Calculated properties

When the band of the bend of CH bonded to two C and Ru (mixed with the C-C stretch of CH bonded to two C and Ru; the 3rd highest in wavenumber of 5 such; 6 modes per cell) at the reacting site after the step RuCp2 → C10H9Ru* + H* (RuCp2 dissociates at a C-H bond of a ring) on Ru(0001)-(2×2)-O (hcp hollow, 1/4 ML) (lateral cell size 1.0 nm²) is calculated with DFT (PBEsol) (remark: such values missed their lab check in r2SCAN+rVV10; the product may have lower forms), the intensity-weighted centroid of the harmonic frequencies is 989 cm-1. We ran DFT (PBEsol) on polar o-ZrO₂ co-doped on the cation sublattice with Ge (6.25%) and Ce (6.25%) (fully relaxed, single Zr₂₈Ge₂Ce₂O₆₄ SQS) (remark: not checked against measurements) and found that its one third of the trace of the optical dielectric tensor is 5.62.